{"formula": "AuIn2", "sg": "Fm-3m", "xc": "optB88-vdW", "average DOS within approximately ±0.4 eV of the Fermi level [states/eV per atom]": 0.355}
{"formula": "Sc2Ir6B", "sg": "Fm-3m", "case": "Ti substituting for Sc, 1 in 8", "xc": "N12", "energy of substitution [eV]": 0.02}
{"formula": "Sn2SiGe", "sg": "P63mc", "xc": "OFR2", "computed E_gap [eV]": 0.00}
{"formula": "MgRh2Zn2", "sg": "P4/mbm", "case": "(100) facet, 13.8 Å film", "xc": "r2SCAN", "computed E_gap [eV]": 0.00}
{"formula": "calcium difluoride", "sg": "Fm-3m", "xc": "r2SCAN+rVV10", "computed E_gap [eV]": 7.76, "expt.": "band gap 12.5 eV"}
{"formula": "Ba2InGaO5", "sg": "Ima2", "case": "Cd substituting for Ga, 1 in 4", "xc": "PBEsol", "cell parameter a [Å]": 15.82, "b-axis length [Å]": 6.123, "lattice constant c [Å]": 5.918, "mean dopant-site bond length (CN = 4) [Å]": 2.120, "relative change in mean atomic volume [%]": 2.666}
{"formula": "C15 NbCr2", "sg": "Fd-3m", "case": "Au substituting for Nb, 1 in 8", "xc": "r2SCAN+rVV10", "energy of substitution [eV]": 0.65}
{"formula": "Zr3Co2PdAl3", "sg": "P-62m", "xc": "OFR2", "average DOS within approximately ±0.2 eV of the Fermi level [states/eV per atom]": 0.544}